DFT results

Ca2Ta2O6F (space group Fd-3m) / r2SCAN meta-GGA / μ_0M_s 0.083 T / spin polarization at EF 83 %
YSc5P6 (space group C2/m) / r2SCAN meta-GGA / heat of formation -1.7 eV/atom
quadruple perovskite NaMn7O12 (space group Im-3) / r2SCAN+U / average partial charge on sodium by Bader partitioning 0.89 e / average partial charge on manganese by Bader partitioning 1.89 e / average partial charge on oxygen by Bader partitioning -1.18 e
Ag7Au3Sb (space group P3m1) / r2SCAN meta-GGA / real part ε1 of the complex permittivity for 633 nm light -15 / imaginary part of the relative permittivity at 633 nm 11
ScNiZn5 (space group P4/mmm) / r2SCAN meta-GGA / shear modulus G 45.3 GPa / tensile modulus 117 GPa / Poisson's ratio 0.29 / calculated density 6.59 g cm⁻³ / bulk modulus 94.4 GPa / universal anisotropic index 0.76
Zr2Zn15Al2 (space group R-3m) / r2SCAN meta-GGA / real part ε1 of the complex permittivity for 633 nm light 5.6 / imaginary part of the relative permittivity at 633 nm 30
ZrSn2 (space group P6222), tin-119 Mössbauer spectra / r2SCAN meta-GGA / Sn Mössbauer isomer shift with respect to CaSnO3 or SnO2 2.02 mm/s / quadrupole splitting ΔEQ of Sn 1.11 mm/s / electric field gradient (EFG) Vzz at tin nuclei -12.5 ×10²¹ V/m² / Sn quadrupolar asymmetry parameter ηQ 0.68
Sc5Mn (space group C2/m) / r2SCAN meta-GGA / calculated band gap 0.0 eV
Y5AsP4 (space group Immm) / r2SCAN meta-GGA / unscreened plasma frequency 1.69 eV / root mean square (RMS) electron velocity on the Fermi surface 5.85 ×10⁵ m/s / ρ·λ 103 ×10⁻¹⁶ Ω m² / minimum plasma frequency 1.66 eV / largest principal plasma frequency 1.71 eV / resistivity–mean free path product along the best axis 101 ×10⁻¹⁶ Ω m²
Ti2Rh3Ir3 (space group Pmmm) / r2SCAN meta-GGA / Ti 3d orbital occupancy per atom 2.8 / occupied Ti 3d band center relative to the Fermi level -2.47 eV / Rh 4d orbital occupancy per atom 8.2 / occupied Rh 4d band center relative to the Fermi level -2.92 eV / Ir 5d orbital occupancy per atom 7.9 / occupied Ir 5d band center relative to the Fermi level -3.20 eV
Gd4BC2Br3 (space group P21/m) / r2SCAN meta-GGA / heat of formation -1.2 eV/atom
HfNbSi2As2 (space group P4mm) / r2SCAN meta-GGA / electronic density of states at the Fermi level N(EF) 0.25 per eV per atom